Simulation summary

rhombohedral ScGaAlInO6 [R3, #146], Pb atom occupying a Sc lattice site, substitution level 1/4 by LDA => substitution energy 7.6 eV
CoNiSi4 [P4/mmm], Mn substituting for Ni, 1 in 4 by MACE-MPA-0 (machine-learned potential) => substitution energy 0.6 eV
Ti2TaNbRu4 [R-3m], Zr substituting for Nb, 1 in 4 by r²SCAN => substitution energy -0.9 eV
tetragonal Mg2AsH [P4/mmm, #123], Se atom occupying an As lattice site, substitution level 1/8 by r²SCAN (remark: doubtful: it includes the strain energy of another functional's geometry) => substitution energy -0.7 eV
monoclinic Si4CGe3 [Pm, #6], B atom occupying a C lattice site (site 2 of 2), substitution level 1/4 by r²SCAN (remark: doubtful: it includes the strain energy of another functional's geometry) => substitution energy -0.8 eV
MgZnO2 [P3m1], Cu substituting for Zn, 1 in 9 by MACE-MPA-0 (machine-learned potential) => substitution energy 2.2 eV
rhombohedral Mn2SSe [R-3m, #166], I atom occupying a Se lattice site, substitution level 1/7 by r²SCAN (remark: doubtful: it includes the strain energy of another functional's geometry) => substitution energy 2.1 eV
GaAl2N3 [P2], C substituting for N (next to 2 Al and 2 Ga), 1 in 12 by r²SCAN => substitution energy 4.4 eV
zinc blende HgS, Se atom occupying a S lattice site, substitution level 1/16 by PBEsol => substitution energy 0.0 eV
NbTiAl10 [P312], Zn substituting for Al (site 2 of 5), 1 in 30 by PBEsol => substitution energy 0.5 eV
trigonal W2SSe3 [P3m1, #156], Nb atom occupying a W lattice site (next to 3 S and 3 Se), substitution level 1/8 by PET-OMAD-S+D3(BJ) (machine-learned potential) => substitution energy -1.1 eV
orthorhombic titanium silicide TiSi [Cmmm, #65], Sc atom occupying a Ti lattice site, substitution level 1/16 by PBE => substitution energy 0.3 eV